Relaxed structures from a DFT study of SiI adsorbed on Si-terminated NiSi2(111) precovered with 15.6 Si per nm²

They can include metastable forms and reference structures, such as a clean host or a free molecule. Learned potentials proposed many of the starting structures, and made any amorphous part.

A slab (INi36Si91), relaxed in rev-vdW-DF2 with the first 54 atoms held:
128
Lattice="11.5344 0 0 -5.7672 9.9891 0 0 0 30" pbc="T T F"
Si 0 2.22 6
Si 3.845 2.22 6
Si 7.69 2.22 6
Si -1.922 5.55 6
Si 1.922 5.55 6
Si 5.767 5.55 6
Si -3.845 8.879 6
Si 0 8.879 6
Si 3.845 8.879 6
Ni 1.922 1.11 6.785
Ni 5.767 1.11 6.785
Ni 9.612 1.11 6.785
Ni 0 4.44 6.785
Ni 3.845 4.44 6.785
Ni 7.69 4.44 6.785
Ni -1.922 7.769 6.785
Ni 1.922 7.769 6.785
Ni 5.767 7.769 6.785
Si 0 0 7.57
Si 3.845 0 7.57
Si 7.69 0 7.57
Si -1.922 3.33 7.57
Si 1.922 3.33 7.57
Si 5.767 3.33 7.57
Si -3.845 6.659 7.57
Si 0 6.659 7.57
Si 3.845 6.659 7.57
Si 1.922 1.11 9.139
Si 5.767 1.11 9.139
Si 9.612 1.11 9.139
Si 0 4.44 9.139
Si 3.845 4.44 9.139
Si 7.69 4.44 9.139
Si -1.922 7.769 9.139
Si 1.922 7.769 9.139
Si 5.767 7.769 9.139
Ni 0 0 9.924
Ni 3.845 0 9.924
Ni 7.69 0 9.924
Ni -1.922 3.33 9.924
Ni 1.922 3.33 9.924
Ni 5.767 3.33 9.924
Ni -3.845 6.659 9.924
Ni 0 6.659 9.924
Ni 3.845 6.659 9.924
Si 0 2.22 10.709
Si 3.845 2.22 10.709
Si 7.69 2.22 10.709
Si -1.922 5.55 10.709
Si 1.922 5.55 10.709
Si 5.767 5.55 10.709
Si -3.845 8.879 10.709
Si 0 8.879 10.709
Si 3.845 8.879 10.709
Si -1.897 3.315 12.275
Si 1.948 3.317 12.276
Si 5.787 3.31 12.279
Si 3.863 6.649 12.28
Si -3.818 6.653 12.279
Si 0.03 6.658 12.276
Si -5.743 9.974 12.276
Si -1.899 9.976 12.266
Si 1.938 9.964 12.276
Ni 0.025 2.206 13.062
Ni 3.866 2.196 13.066
Ni 7.711 2.191 13.054
Ni -1.886 5.545 13.054
Ni 1.947 5.535 13.082
Ni 5.783 5.54 13.078
Ni -3.814 8.873 13.066
Ni 0.007 8.875 13.084
Ni 3.87 8.865 13.082
Si 7.724 4.42 13.802
Si 1.943 1.098 13.871
Si 5.787 1.101 13.887
Si 9.639 1.099 13.862
Si 0.023 4.422 13.862
Si 3.862 4.411 13.851
Si -1.904 7.757 13.887
Si 1.931 7.765 13.859
Si 5.801 7.769 13.851
Si 0.038 2.198 15.409
Si 3.867 2.183 15.42
Si 7.728 2.178 15.394
Si -1.866 5.537 15.394
Si 1.946 5.541 15.433
Si 5.788 5.538 15.408
Si -3.802 8.879 15.421
Si 3.864 8.863 15.433
Si -0.002 8.881 15.451
Ni 7.744 4.409 16.125
Ni 1.953 1.092 16.243
Ni 9.654 1.089 16.232
Ni 0.04 4.415 16.232
Ni 3.878 4.394 16.228
Ni 1.915 7.774 16.218
Ni 5.823 7.763 16.228
Ni 5.812 1.114 16.287
Ni -1.903 7.729 16.287
Si 3.864 6.649 16.825
Si -1.874 3.302 16.946
Si 5.817 3.331 16.883
Si 7.714 6.616 16.883
Si 1.948 3.303 16.988
Si 0.029 6.631 16.996
Si -5.731 9.98 16.988
Si -1.892 9.972 17.009
Si 1.961 9.979 16.996
Si 7.717 4.424 18.438
Si 1.864 1.144 18.658
Si 9.571 1.138 18.651
Si 5.732 1.194 18.731
Si 3.773 4.422 18.651
Si -0.045 4.462 18.651
Si -2.012 7.758 18.732
Si 5.746 7.841 18.651
Si 1.767 7.859 18.665
Si 3.763 6.707 19.268
Si 3.798 0.027 19.573
Si 11.493 0.049 19.645
Si 7.652 0.057 19.643
Si 1.86 3.341 19.645
Si 9.559 3.361 19.623
Si 5.779 3.47 19.558
Si 7.574 6.58 19.557
Si -0.068 6.663 19.644
Si 6.894 4.899 21.29
I 4.805 6.104 22.258

A slab (INi36Si91), relaxed in rev-vdW-DF2 with the first 54 atoms held:
128
Lattice="11.5344 0 0 -5.7672 9.9891 0 0 0 30" pbc="T T F"
Si 0 2.22 6
Si 3.845 2.22 6
Si 7.69 2.22 6
Si -1.922 5.55 6
Si 1.922 5.55 6
Si 5.767 5.55 6
Si -3.845 8.879 6
Si 0 8.879 6
Si 3.845 8.879 6
Ni 1.922 1.11 6.785
Ni 5.767 1.11 6.785
Ni 9.612 1.11 6.785
Ni 0 4.44 6.785
Ni 3.845 4.44 6.785
Ni 7.69 4.44 6.785
Ni -1.922 7.769 6.785
Ni 1.922 7.769 6.785
Ni 5.767 7.769 6.785
Si 0 0 7.57
Si 3.845 0 7.57
Si 7.69 0 7.57
Si -1.922 3.33 7.57
Si 1.922 3.33 7.57
Si 5.767 3.33 7.57
Si -3.845 6.659 7.57
Si 0 6.659 7.57
Si 3.845 6.659 7.57
Si 1.922 1.11 9.139
Si 5.767 1.11 9.139
Si 9.612 1.11 9.139
Si 0 4.44 9.139
Si 3.845 4.44 9.139
Si 7.69 4.44 9.139
Si -1.922 7.769 9.139
Si 1.922 7.769 9.139
Si 5.767 7.769 9.139
Ni 0 0 9.924
Ni 3.845 0 9.924
Ni 7.69 0 9.924
Ni -1.922 3.33 9.924
Ni 1.922 3.33 9.924
Ni 5.767 3.33 9.924
Ni -3.845 6.659 9.924
Ni 0 6.659 9.924
Ni 3.845 6.659 9.924
Si 0 2.22 10.709
Si 3.845 2.22 10.709
Si 7.69 2.22 10.709
Si -1.922 5.55 10.709
Si 1.922 5.55 10.709
Si 5.767 5.55 10.709
Si -3.845 8.879 10.709
Si 0 8.879 10.709
Si 3.845 8.879 10.709
Si -1.894 3.303 12.289
Si 1.938 3.304 12.287
Si 5.781 3.293 12.266
Si 3.85 6.634 12.266
Si -3.799 6.653 12.278
Si 0.053 6.658 12.282
Si -5.743 9.973 12.288
Si -1.866 9.988 12.282
Si 1.932 9.958 12.265
Ni -1.855 5.55 13.048
Ni 5.779 5.521 13.008
Ni -3.776 8.886 13.047
Ni 0.014 2.191 13.108
Ni 3.87 2.211 13.096
Ni 7.691 2.17 13.054
Ni 1.954 5.522 13.096
Ni 0.042 8.869 13.127
Ni 3.836 8.851 13.054
Si 7.727 4.418 13.677
Si 5.799 7.762 13.678
Si 1.955 1.099 13.905
Si 5.772 1.089 13.936
Si 9.608 1.07 13.858
Si 0.037 4.417 13.904
Si 3.879 4.424 13.886
Si 1.938 7.729 13.936
Si -1.877 7.758 13.897
Si 5.821 5.512 15.349
Si 7.673 2.158 15.419
Si -1.834 5.542 15.407
Si 3.84 8.802 15.417
Si -3.766 8.879 15.406
Si -0.035 2.146 15.478
Si 3.874 2.191 15.466
Si 1.963 5.506 15.466
Si 0.038 8.848 15.513
Ni 7.802 4.42 15.898
Ni 5.864 7.769 15.9
Ni 9.581 1.026 16.206
Ni 1.934 1.087 16.306
Ni 0.038 4.382 16.308
Ni 3.96 4.444 16.267
Ni -1.877 7.743 16.294
Ni 1.973 7.668 16.349
Ni 5.758 1.117 16.351
Si 7.665 6.577 16.767
Si 1.977 3.303 16.911
Si 9.557 3.289 16.881
Si 5.988 3.385 16.95
Si 5.758 9.861 16.881
Si 4.052 6.733 16.952
Si 1.896 9.914 17.005
Si -0.01 6.582 17.081
Si -1.947 9.937 17.079
Si 3.621 4.257 18.498
Si 1.668 0.828 18.741
Si 9.281 0.865 18.674
Si -0.325 4.29 18.74
Si -2.255 7.53 18.703
Si 5.372 0.899 18.814
Si 1.598 7.446 18.816
Si 6.951 3.991 19.077
Si 7.219 6.335 19.09
Si 5.048 7.273 19.085
Si 9.168 3.12 19.302
Si 5.412 9.622 19.302
Si 1.603 3.093 19.512
Si 1.576 9.728 19.575
Si -0.414 6.445 19.771
Si -2.273 9.658 19.776
Si 4.976 2.994 20
Si 3.207 6.05 20.011
Si 3.063 3.925 21.233
I 2.642 3.678 23.672

A slab (INi36Si91), relaxed in rev-vdW-DF2 with the first 54 atoms held:
128
Lattice="11.5344 0 0 -5.7672 9.9891 0 0 0 30" pbc="T T F"
Si 0 2.22 6
Si 3.845 2.22 6
Si 7.69 2.22 6
Si -1.922 5.55 6
Si 1.922 5.55 6
Si 5.767 5.55 6
Si -3.845 8.879 6
Si 0 8.879 6
Si 3.845 8.879 6
Ni 1.922 1.11 6.785
Ni 5.767 1.11 6.785
Ni 9.612 1.11 6.785
Ni 0 4.44 6.785
Ni 3.845 4.44 6.785
Ni 7.69 4.44 6.785
Ni -1.922 7.769 6.785
Ni 1.922 7.769 6.785
Ni 5.767 7.769 6.785
Si 0 0 7.57
Si 3.845 0 7.57
Si 7.69 0 7.57
Si -1.922 3.33 7.57
Si 1.922 3.33 7.57
Si 5.767 3.33 7.57
Si -3.845 6.659 7.57
Si 0 6.659 7.57
Si 3.845 6.659 7.57
Si 1.922 1.11 9.139
Si 5.767 1.11 9.139
Si 9.612 1.11 9.139
Si 0 4.44 9.139
Si 3.845 4.44 9.139
Si 7.69 4.44 9.139
Si -1.922 7.769 9.139
Si 1.922 7.769 9.139
Si 5.767 7.769 9.139
Ni 0 0 9.924
Ni 3.845 0 9.924
Ni 7.69 0 9.924
Ni -1.922 3.33 9.924
Ni 1.922 3.33 9.924
Ni 5.767 3.33 9.924
Ni -3.845 6.659 9.924
Ni 0 6.659 9.924
Ni 3.845 6.659 9.924
Si 0 2.22 10.709
Si 3.845 2.22 10.709
Si 7.69 2.22 10.709
Si -1.922 5.55 10.709
Si 1.922 5.55 10.709
Si 5.767 5.55 10.709
Si -3.845 8.879 10.709
Si 0 8.879 10.709
Si 3.845 8.879 10.709
Si -1.89 3.321 12.278
Si 1.946 3.316 12.27
Si 5.796 3.319 12.278
Si -3.82 6.645 12.277
Si 0.023 6.635 12.278
Si 3.867 6.645 12.276
Si -5.743 9.977 12.276
Si -1.899 9.97 12.278
Si 1.949 9.974 12.276
Ni 0.032 2.207 13.064
Ni 3.864 2.208 13.056
Ni 7.726 2.207 13.066
Ni -1.899 5.536 13.084
Ni 1.949 5.528 13.064
Ni 5.79 5.537 13.07
Ni -3.823 8.865 13.07
Ni 0.029 8.854 13.066
Ni 3.865 8.868 13.075
Si 5.791 1.096 13.811
Si 1.946 1.095 13.867
Si 9.651 1.101 13.854
Si 0.028 4.423 13.874
Si 3.87 4.426 13.866
Si 7.712 4.428 13.87
Si 1.95 7.74 13.853
Si -1.901 7.756 13.87
Si 5.789 7.756 13.861
Si 0.049 2.205 15.42
Si 3.872 2.204 15.399
Si 7.75 2.202 15.408
Si 1.959 5.514 15.419
Si 5.801 5.542 15.423
Si 0.046 8.836 15.408
Si -3.821 8.854 15.423
Si 3.878 8.86 15.418
Si -1.891 5.531 15.453
Ni 5.819 1.08 16.147
Ni 1.973 1.086 16.241
Ni 9.683 1.096 16.217
Ni 0.051 4.41 16.241
Ni 3.89 4.408 16.239
Ni 7.724 4.405 16.247
Ni 1.97 7.714 16.215
Ni -1.876 7.757 16.248
Ni 5.788 7.757 16.217
Si 1.979 9.956 16.832
Si 5.807 3.295 16.901
Si -1.873 9.971 16.902
Si -1.882 3.311 16.981
Si 1.959 3.309 16.993
Si -3.821 6.646 16.971
Si 0.036 6.633 16.98
Si 3.89 6.634 16.98
Si -5.722 9.963 16.98
Si 5.65 1.178 18.503
Si 9.556 1.18 18.646
Si 3.697 4.505 18.649
Si 1.836 7.781 18.644
Si 5.645 7.841 18.641
Si 1.795 1.206 18.651
Si 7.535 4.447 18.712
Si -0.117 4.508 18.65
Si -2.005 7.906 18.713
Si 7.569 0.068 19.331
Si 7.591 6.72 19.507
Si 11.443 0.057 19.622
Si 3.733 0.174 19.618
Si 5.564 3.346 19.608
Si 1.787 3.409 19.631
Si 9.51 3.385 19.601
Si -0.099 6.723 19.6
Si 3.751 6.712 19.623
Si 4.435 1.889 21.307
I 6.582 0.662 22.138

A slab (INi36Si91), relaxed in rev-vdW-DF2 with the first 54 atoms held:
128
Lattice="11.5344 0 0 -5.7672 9.9891 0 0 0 30" pbc="T T F"
Si 0 2.22 6
Si 3.845 2.22 6
Si 7.69 2.22 6
Si -1.922 5.55 6
Si 1.922 5.55 6
Si 5.767 5.55 6
Si -3.845 8.879 6
Si 0 8.879 6
Si 3.845 8.879 6
Ni 1.922 1.11 6.785
Ni 5.767 1.11 6.785
Ni 9.612 1.11 6.785
Ni 0 4.44 6.785
Ni 3.845 4.44 6.785
Ni 7.69 4.44 6.785
Ni -1.922 7.769 6.785
Ni 1.922 7.769 6.785
Ni 5.767 7.769 6.785
Si 0 0 7.57
Si 3.845 0 7.57
Si 7.69 0 7.57
Si -1.922 3.33 7.57
Si 1.922 3.33 7.57
Si 5.767 3.33 7.57
Si -3.845 6.659 7.57
Si 0 6.659 7.57
Si 3.845 6.659 7.57
Si 1.922 1.11 9.139
Si 5.767 1.11 9.139
Si 9.612 1.11 9.139
Si 0 4.44 9.139
Si 3.845 4.44 9.139
Si 7.69 4.44 9.139
Si -1.922 7.769 9.139
Si 1.922 7.769 9.139
Si 5.767 7.769 9.139
Ni 0 0 9.924
Ni 3.845 0 9.924
Ni 7.69 0 9.924
Ni -1.922 3.33 9.924
Ni 1.922 3.33 9.924
Ni 5.767 3.33 9.924
Ni -3.845 6.659 9.924
Ni 0 6.659 9.924
Ni 3.845 6.659 9.924
Si 0 2.22 10.709
Si 3.845 2.22 10.709
Si 7.69 2.22 10.709
Si -1.922 5.55 10.709
Si 1.922 5.55 10.709
Si 5.767 5.55 10.709
Si -3.845 8.879 10.709
Si 0 8.879 10.709
Si 3.845 8.879 10.709
Si -1.891 3.324 12.263
Si 1.949 3.323 12.264
Si 5.793 3.317 12.272
Si -3.82 6.648 12.282
Si 0.026 6.612 12.278
Si 3.872 6.649 12.282
Si -5.737 9.985 12.283
Si -1.89 9.959 12.28
Si 1.95 9.962 12.28
Ni 0.029 2.229 13.049
Ni 3.854 2.208 13.047
Ni 7.737 2.216 13.046
Ni -1.91 5.523 13.09
Ni 1.961 5.525 13.091
Ni 5.794 5.528 13.075
Ni 0.034 8.807 13.066
Ni -3.811 8.875 13.08
Ni 3.875 8.878 13.085
Si 5.797 1.08 13.684
Si 1.935 1.115 13.853
Si 9.659 1.117 13.858
Si 0.028 4.438 13.886
Si 3.88 4.415 13.881
Si 7.71 4.417 13.891
Si -1.905 7.736 13.884
Si 1.973 7.737 13.889
Si 5.798 7.754 13.863
Si 3.904 2.184 15.397
Si 7.728 2.189 15.4
Si 0.044 2.262 15.4
Si -1.911 5.518 15.449
Si 1.987 5.523 15.447
Si 5.813 5.514 15.428
Si 0.046 8.756 15.432
Si -3.797 8.901 15.433
Si 3.891 8.899 15.44
Ni 5.823 0.982 15.908
Ni 1.94 1.134 16.203
Ni 9.693 1.132 16.211
Ni 5.823 7.758 16.225
Ni 3.93 4.365 16.273
Ni 7.688 4.359 16.293
Ni 0.043 4.453 16.253
Ni -1.925 7.713 16.287
Ni 2.022 7.718 16.301
Si 3.934 0.013 16.823
Si 7.703 0.02 16.849
Si 3.933 6.611 16.931
Si 7.708 6.609 16.942
Si 0.051 0.022 16.965
Si 5.807 3.086 16.951
Si -1.871 3.337 16.996
Si 1.959 3.337 16.985
Si 0.046 6.672 17.021
Si 3.85 4.702 18.647
Si 5.769 8.026 18.585
Si 1.85 1.393 18.658
Si 9.676 1.393 18.657
Si -0.002 4.642 18.67
Si 7.683 4.722 18.675
Si 1.93 7.989 18.75
Si -1.975 7.975 18.753
Si 5.765 1.825 19.061
Si 3.905 0.345 19.196
Si 7.637 0.352 19.245
Si 0 0.244 19.632
Si -1.926 3.608 19.633
Si 1.933 3.603 19.623
Si -0.013 6.872 19.589
Si -3.951 6.931 19.723
Si 3.919 6.931 19.651
Si 5.761 4.053 19.939
Si 5.716 6.133 21.153
I 5.615 6.157 23.631

A slab (INi36Si91), relaxed in rev-vdW-DF2 with the first 54 atoms held:
128
Lattice="11.5344 0 0 -5.7672 9.9891 0 0 0 30" pbc="T T F"
Si 0 2.22 6
Si 3.845 2.22 6
Si 7.69 2.22 6
Si -1.922 5.55 6
Si 1.922 5.55 6
Si 5.767 5.55 6
Si -3.845 8.879 6
Si 0 8.879 6
Si 3.845 8.879 6
Ni 1.922 1.11 6.785
Ni 5.767 1.11 6.785
Ni 9.612 1.11 6.785
Ni 0 4.44 6.785
Ni 3.845 4.44 6.785
Ni 7.69 4.44 6.785
Ni -1.922 7.769 6.785
Ni 1.922 7.769 6.785
Ni 5.767 7.769 6.785
Si 0 0 7.57
Si 3.845 0 7.57
Si 7.69 0 7.57
Si -1.922 3.33 7.57
Si 1.922 3.33 7.57
Si 5.767 3.33 7.57
Si -3.845 6.659 7.57
Si 0 6.659 7.57
Si 3.845 6.659 7.57
Si 1.922 1.11 9.139
Si 5.767 1.11 9.139
Si 9.612 1.11 9.139
Si 0 4.44 9.139
Si 3.845 4.44 9.139
Si 7.69 4.44 9.139
Si -1.922 7.769 9.139
Si 1.922 7.769 9.139
Si 5.767 7.769 9.139
Ni 0 0 9.924
Ni 3.845 0 9.924
Ni 7.69 0 9.924
Ni -1.922 3.33 9.924
Ni 1.922 3.33 9.924
Ni 5.767 3.33 9.924
Ni -3.845 6.659 9.924
Ni 0 6.659 9.924
Ni 3.845 6.659 9.924
Si 0 2.22 10.709
Si 3.845 2.22 10.709
Si 7.69 2.22 10.709
Si -1.922 5.55 10.709
Si 1.922 5.55 10.709
Si 5.767 5.55 10.709
Si -3.845 8.879 10.709
Si 0 8.879 10.709
Si 3.845 8.879 10.709
Si -1.886 3.323 12.276
Si 1.937 3.321 12.277
Si 5.79 3.324 12.273
Si -3.821 6.646 12.277
Si 0.024 6.631 12.276
Si 3.866 6.647 12.277
Si -5.746 9.977 12.277
Si -1.906 9.972 12.273
Si 1.949 9.974 12.272
Ni 7.725 2.217 13.047
Ni 0.02 8.85 13.047
Ni 0.023 2.203 13.088
Ni 3.858 2.212 13.054
Ni -1.9 5.536 13.084
Ni 1.949 5.538 13.088
Ni 5.79 5.537 13.076
Ni -3.823 8.865 13.076
Ni 3.862 8.869 13.079
Si 5.794 1.095 13.776
Si 1.944 1.096 13.878
Si 9.636 1.099 13.87
Si 0.025 4.425 13.888
Si 3.868 4.427 13.878
Si 7.713 4.431 13.867
Si -1.903 7.753 13.868
Si 1.943 7.754 13.87
Si 5.787 7.758 13.866
Si 3.86 2.211 15.389
Si 7.752 2.221 15.378
Si -1.889 5.53 15.449
Si 5.793 5.549 15.426
Si 0.029 8.824 15.379
Si -3.833 8.855 15.426
Si 3.871 8.863 15.428
Si 0.036 2.2 15.454
Si 1.957 5.528 15.454
Ni 5.832 1.073 16.087
Ni 7.725 4.416 16.246
Ni -1.886 7.75 16.247
Ni 5.789 7.755 16.222
Ni 1.976 1.086 16.27
Ni 9.639 1.101 16.255
Ni 0.043 4.415 16.259
Ni 3.892 4.404 16.27
Ni 1.943 7.751 16.256
Si 5.816 3.303 16.86
Si -1.874 9.96 16.859
Si 1.974 9.96 16.887
Si -1.891 3.318 17.005
Si 1.956 3.309 17.014
Si -3.824 6.646 16.984
Si 0.025 6.638 17.005
Si 3.876 6.642 16.985
Si -5.737 9.969 16.984
Si 5.68 1.158 18.324
Si 5.656 7.83 18.634
Si 1.827 1.208 18.705
Si 9.421 1.18 18.715
Si -0.116 4.503 18.666
Si 3.709 4.466 18.705
Si 7.559 4.461 18.696
Si -2.01 7.863 18.695
Si 1.762 7.892 18.715
Si 7.585 6.715 19.547
Si 3.836 0.143 19.552
Si 11.403 0.061 19.554
Si 5.635 3.258 19.556
Si 9.504 3.402 19.639
Si -0.12 6.709 19.641
Si 3.723 6.736 19.555
Si 7.422 0.149 19.663
Si 1.779 3.408 19.674
Si 5.568 1.216 21.04
I 5.322 1.346 23.529
